## AgAu (R-3m)
r2SCAN results
volume per atom: 17 Å³/atom

## Ni2AgSn6 (C2/m)
PET-MAD-S 1.6 (machine-learned potential) results
volume per atom: 22 Å³/atom